{"formula": "CoAsTe", "sg": "#198", "case": "(001) facet, 11.8 Å thick film", "xc": "HSE06", "computed minimum direct band gap [eV]": 0.909}
{"formula": "InCuMgTe3", "sg": "#8", "xc": "HSE03", "computed minimum direct band gap [eV]": 1.222}